DFT results

When Mg30ZnSnO32 (P4/mmm) is calculated with Boltzmann equation in r²SCAN+U, the r2SCAN+U anisotropy ratio (max/min) of the lattice thermal conductivity at 300 K is 1.13, the r2SCAN+U phonon thermal conductivity at 300 K in the direction of poorest heat conduction is 9.53 W/mK, the mean relative phonon linewidth at 300 K (r2SCAN+U) is 1.4 % and the κ_l,avg (300 K, phonon BTE, r2SCAN+U) is 9.95 W/mK.

We ran Boltzmann equation in r²SCAN+U on Mg8Mn3O11 (R-3m) (remark: without scattering by spins) and found that its r2SCAN+U anisotropy ratio (max/min) of the lattice thermal conductivity at 300 K is 1.61, its r2SCAN+U phonon thermal conductivity at 300 K in the direction of poorest heat conduction is 8.77 W/mK and its κ_l,avg (300 K, phonon BTE, r2SCAN+U) is 12.34 W/mK.

We ran Boltzmann equation in r²SCAN+U on MoSi₂O₆ (C2/c) (remark: without scattering by spins) and found that its r2SCAN+U anisotropy ratio (max/min) of the lattice thermal conductivity at 300 K is 1.87, its r2SCAN+U phonon thermal conductivity at 300 K in the direction of poorest heat conduction is 3.43 W/mK and its κ_l,avg (300 K, phonon BTE, r2SCAN+U) is 4.73 W/mK.

We ran Boltzmann equation in r²SCAN+U on BiFeO4 (I41md) (remark: without scattering by spins) and found that its r2SCAN+U anisotropy ratio (max/min) of the lattice thermal conductivity at 300 K is 1.23, its r2SCAN+U phonon thermal conductivity at 300 K in the direction of poorest heat conduction is 10.45 W/mK and its κ_l,avg (300 K, phonon BTE, r2SCAN+U) is 11.23 W/mK.

When NiSeO₄ (Cmcm) is calculated with Boltzmann equation in r²SCAN+U (remark: without scattering by spins), the r2SCAN+U anisotropy ratio (max/min) of the lattice thermal conductivity at 300 K is 1.43, the r2SCAN+U phonon thermal conductivity at 300 K in the direction of poorest heat conduction is 9.27 W/mK and the κ_l,avg (300 K, phonon BTE, r2SCAN+U) is 10.86 W/mK.

We ran Boltzmann equation in r²SCAN+U on β-Cu₂V₂O₇ (remark: without scattering by spins) and found that its r2SCAN+U anisotropy ratio (max/min) of the lattice thermal conductivity at 300 K is 1.82, its r2SCAN+U phonon thermal conductivity at 300 K in the direction of poorest heat conduction is 1.28 W/mK and its κ_l,avg (300 K, phonon BTE, r2SCAN+U) is 1.83 W/mK.

We ran Boltzmann equation in r²SCAN+U on Nd₃FeO₆ (Cmc2₁) (remark: without scattering by spins) and found that its r2SCAN+U anisotropy ratio (max/min) of the lattice thermal conductivity at 300 K is 1.53, its r2SCAN+U phonon thermal conductivity at 300 K in the direction of poorest heat conduction is 3.60 W/mK and its κ_l,avg (300 K, phonon BTE, r2SCAN+U) is 4.39 W/mK.

We ran Boltzmann equation in r²SCAN+U on Cs₃Mn₃V₄O₁₆ (P1̄) (remark: without scattering by spins) and found that its r2SCAN+U anisotropy ratio (max/min) of the lattice thermal conductivity at 300 K is 3.38, its r2SCAN+U phonon thermal conductivity at 300 K in the direction of poorest heat conduction is 0.38 W/mK and its κ_l,avg (300 K, phonon BTE, r2SCAN+U) is 0.87 W/mK.

We ran Boltzmann equation in r²SCAN+U on CoP₂O₆ (C2/c) (remark: without scattering by spins) and found that its r2SCAN+U anisotropy ratio (max/min) of the lattice thermal conductivity at 300 K is 1.37, its r2SCAN+U phonon thermal conductivity at 300 K in the direction of poorest heat conduction is 1.36 W/mK and its κ_l,avg (300 K, phonon BTE, r2SCAN+U) is 1.58 W/mK.

We ran Boltzmann equation in r²SCAN+U on KZrVF7 (Pnna) (remark: without scattering by spins) and found that its r2SCAN+U anisotropy ratio (max/min) of the lattice thermal conductivity at 300 K is 1.31, its r2SCAN+U phonon thermal conductivity at 300 K in the direction of poorest heat conduction is 0.95 W/mK and its κ_l,avg (300 K, phonon BTE, r2SCAN+U) is 1.11 W/mK.

When ErMnO3 (Pnma) is calculated with Boltzmann equation in r²SCAN+U (remark: without scattering by spins), the r2SCAN+U anisotropy ratio (max/min) of the lattice thermal conductivity at 300 K is 1.22, the r2SCAN+U phonon thermal conductivity at 300 K in the direction of poorest heat conduction is 4.54 W/mK and the κ_l,avg (300 K, phonon BTE, r2SCAN+U) is 5.06 W/mK.

We ran Boltzmann equation in r²SCAN+U on La₂NiZrO₆ (P2₁/c) (remark: without scattering by spins) and found that its r2SCAN+U anisotropy ratio (max/min) of the lattice thermal conductivity at 300 K is 1.27, its r2SCAN+U phonon thermal conductivity at 300 K in the direction of poorest heat conduction is 3.14 W/mK and its κ_l,avg (300 K, phonon BTE, r2SCAN+U) is 3.62 W/mK.

When monoclinic Sr₂MnMoO₆ is calculated with Boltzmann equation in r²SCAN+U (remark: without scattering by spins), the r2SCAN+U anisotropy ratio (max/min) of the lattice thermal conductivity at 300 K is 1.13, the r2SCAN+U phonon thermal conductivity at 300 K in the direction of poorest heat conduction is 2.35 W/mK and the κ_l,avg (300 K, phonon BTE, r2SCAN+U) is 2.47 W/mK.

When NaFeSnO₄ (Pmc2₁) is calculated with Boltzmann equation in r²SCAN+U (remark: without scattering by spins), the r2SCAN+U anisotropy ratio (max/min) of the lattice thermal conductivity at 300 K is 2.65, the r2SCAN+U phonon thermal conductivity at 300 K in the direction of poorest heat conduction is 4.38 W/mK and the κ_l,avg (300 K, phonon BTE, r2SCAN+U) is 6.82 W/mK.

When BiNiO(AsO₄) (P1̄) is calculated with Boltzmann equation in r²SCAN+U (remark: without scattering by spins), the r2SCAN+U anisotropy ratio (max/min) of the lattice thermal conductivity at 300 K is 1.39, the r2SCAN+U phonon thermal conductivity at 300 K in the direction of poorest heat conduction is 4.05 W/mK and the κ_l,avg (300 K, phonon BTE, r2SCAN+U) is 4.90 W/mK.